Simulation summary

crystal & space group & method & C_abs/V of a small sphere in water (400–700 nm) [μm²/μm³] & C_abs/V of a small sphere in water (700–1350 nm) [μm²/μm³] \\
\hline
BaCa₃Pd₈ & P3m1 & r2SCAN & 17 & 5.1 \\
Ba₂Pt₄CuSn₃ & P-4m2 & r2SCAN & 26 & 7.4 \\
MgHf₄S₈ & C2/m & r2SCAN & 3.6 & 16 \\
Eu₃HgO & Pm-3m & r²SCAN+rVV10 & 31 & 11 \\